Calculated properties

rVV10 run on HfGeO4 in Pmn21, vanadium incorporated on the hafnium sublattice, 1 of 4 replaced finished: total spin magnetic moment of the cell = 0.998 μB, largest on-site spin moment = 0.894 μB
PBE run on cubic K2SiF6, neutral potassium vacancy (VK), cell size N_atoms = 36 finished: total spin magnetic moment of the cell = 1 μB, largest on-site spin moment = 0.040 μB
r2SCAN+rVV10 run on NaLaTi2O6 in I-42m, niobium incorporated on the titanium sublattice (NbTi), Nb doping level: 12.5% (remark: doubtful: the moment doesn't fit the electron count, so bands are partly filled on this k-mesh) finished: total spin magnetic moment of the cell = 0.549 μB, largest on-site spin moment = 0.075 μB
PBE+U run on LiMnVO4 in Cmcm, nitrogen incorporated on the oxygen sublattice (N_O) (4-fold site), N doping level: 6.25% (remark: not the ground state) finished: total spin magnetic moment of the cell = 19 μB, largest on-site spin moment = 4.585 μB
r²SCAN run on Be3MgO4 in I-42m, copper incorporated on the magnesium sublattice (CuMg), 1 of 8 replaced finished: total spin magnetic moment of the cell = 1 μB, largest on-site spin moment = 0.654 μB
PBEsol run on BVS4 in I-4, molybdenum incorporated on the vanadium sublattice (Mo_V), 1 of 5 replaced (remark: doubtful: the moment doesn't fit the electron count, so bands are partly filled on this k-mesh) finished: total spin magnetic moment of the cell = 0.556 μB, largest on-site spin moment = 0.217 μB
r²SCAN run on γ-HMnO2 in P21/c, chlorine incorporated on the oxygen sublattice (ClO) (3-fold site), 1 of 16 replaced finished: total spin magnetic moment of the cell = 1 μB, largest on-site spin moment = 3.896 μB
PBE run on ordered Hf1.5Zr1.5N2O3 in Cm, carbon incorporated on the nitrogen sublattice (CN) (site 4 of 4), 1 of 8 replaced finished: total spin magnetic moment of the cell = 1 μB, largest on-site spin moment = 0.371 μB
r²SCAN run on rhombohedral In2O3, cerium incorporated on the indium sublattice (CeIn), 1 of 12 replaced (remark: doubtful: the moment doesn't fit the electron count, so bands are partly filled on this k-mesh) finished: total spin magnetic moment of the cell = 0.698 μB, largest on-site spin moment = 0.669 μB
PBEsol run on double perovskite Sr2CaTeO6, nitrogen incorporated on the oxygen sublattice (NO) (site 3 of 3), N doping level: 8.33% finished: total spin magnetic moment of the cell = 0.999 μB, largest on-site spin moment = 0.515 μB
r2SCAN+rVV10 run on tetragonal scheelite BiVO4 in I41/a, Hf substituting for Bi, 1 in 4 finished: total spin magnetic moment of the cell = 1 μB, largest on-site spin moment = 0.671 μB
LDA run on CsCaH3 in R-3m, neutral Cs vacancy, under -1% of biaxial strain in the (111) plane (on the ordered crystal's own axes), 45-atom cell (remark: doubtful) finished: total spin magnetic moment of the cell = 0.271 μB, largest on-site spin moment = 0.008 μB
LDA run on InGaAlAs3 in P1, neutral indium on the arsenic site (InAs) (site 3 of 6), cell size N_atoms = 24 finished: total spin magnetic moment of the cell = 0.000 μB, largest on-site spin moment = 0.000 μB
PBE run on ordered Cd0.5Zn0.5Se0.5Te0.5 in P3m1, silver incorporated on the cadmium sublattice (AgCd) (next to 4 Te), 1 of 8 replaced (remark: doubtful: the moment doesn't fit the electron count, so bands are partly filled on this k-mesh) finished: total spin magnetic moment of the cell = 0.546 μB, largest on-site spin moment = 0.137 μB
r²SCAN run on In2AlN2P in Cm, neutral indium vacancy (VIn) (site 3 of 4), cell size N_atoms = 36 (remark: doubtful) finished: total spin magnetic moment of the cell = 0.332 μB, largest on-site spin moment = 0.102 μB
PBEsol run on MgCr2O4 in I41/amd, nitrogen incorporated on the oxygen sublattice (NO), 1 of 16 replaced finished: total spin magnetic moment of the cell = 1 μB, largest on-site spin moment = 2.296 μB
PBEsol run on SnSi6C7 in R3m, boron incorporated on the carbon sublattice (BC) (site 2 of 7), B doping level: 4.76% (remark: doubtful) finished: total spin magnetic moment of the cell = 0.120 μB, largest on-site spin moment = 0.021 μB
PBEsol run on alpha-Al2O3 in R-3c, Sn substituting for Al, 1 in 16 finished: total spin magnetic moment of the cell = 0.933 μB, largest on-site spin moment = 0.261 μB
PBE run on ordered MgSn0.5Ge0.5O3 in R3, indium incorporated on the tin sublattice (InSn), 1 of 4 replaced finished: total spin magnetic moment of the cell = 0.999 μB, largest on-site spin moment = 0.136 μB
PW91 run on As2Se3, neutral arsenic vacancy (VAs) (3-fold site) in a sheet, cell size N_atoms = 30 (remark: doubtful) finished: total spin magnetic moment of the cell = 0.000 μB, largest on-site spin moment = 0.000 μB
PBEsol run on anti-CdCl2-type Cs2O in R-3m, fluorine incorporated on the oxygen sublattice (FO), +2% equibiaxial strain parallel to (0001), F doping level 14.3% (remark: doubtful: the moment doesn't fit the electron count, so bands are partly filled on this k-mesh) finished: total spin magnetic moment of the cell = 0.750 μB, largest on-site spin moment = 0.004 μB
rSCAN run on perovskite RbMnF3, neutral hydrogen interstitial (H_i), cell size N_atoms = 30 finished: total spin magnetic moment of the cell = 1 μB, largest on-site spin moment = 4.084 μB
PBE run on β-Si3N4, neutral nitrogen on the silicon site (NSi), cell size N_atoms = 28 (remark: doubtful) finished: total spin magnetic moment of the cell = 0.498 μB, largest on-site spin moment = 0.137 μB
PBEsol run on hexagonal tungsten bronze-type AlF3, germanium incorporated on the aluminum sublattice (GeAl) (site 1 of 2), 1 of 6 replaced finished: total spin magnetic moment of the cell = 1 μB, largest on-site spin moment = 0.329 μB
r2SCAN+D3(BJ) run on hexagonal GeO2, nitrogen incorporated on the oxygen sublattice (NO), N doping level: 16.7% finished: total spin magnetic moment of the cell = 1 μB, largest on-site spin moment = 0.332 μB
PBE run on Li4NF in I41/a, carbon incorporated on the nitrogen sublattice (CN), 1 of 8 replaced finished: total spin magnetic moment of the cell = 1 μB, largest on-site spin moment = 0.200 μB
PBEsol run on BN in Cmc21, silicon incorporated on the nitrogen sublattice (SiN), doped at 1 in 16, biaxially strained by +1% in the (11-20) plane finished: total spin magnetic moment of the cell = 1 μB, largest on-site spin moment = 0.193 μB
mBJ run on half-Heusler ScPtSb in F-43m, Au substituting for Pt, 1 in 8 (remark: doubtful) finished: total spin magnetic moment of the cell = 0.003 μB, largest on-site spin moment = 0.000 μB
AM05+U run on alpha-Cr2O3, tin incorporated on the chromium sublattice (SnCr), 1 of 16 replaced (remark: doubtful: the moment doesn't fit the electron count, so bands are partly filled on this k-mesh) finished: total spin magnetic moment of the cell = 3.637 μB, largest on-site spin moment = 3.111 μB
PBE run on Cs2CoNiCl6 in P-3m1, neutral Cs interstitial, 30-atom cell finished: total spin magnetic moment of the cell = 14 μB, largest on-site spin moment = 2.403 μB
rVV10 run on Ga3YN4 in P-43m, cobalt incorporated on the yttrium sublattice (CoY), 1 of 4 replaced finished: total spin magnetic moment of the cell = 2 μB, largest on-site spin moment = 1.613 μB
r²SCAN run on Sc3Ga2AlN6 in Cm, neutral scandium vacancy (VSc) (site 1 of 3), cell size N_atoms = 36 finished: total spin magnetic moment of the cell = 3 μB, largest on-site spin moment = 0.633 μB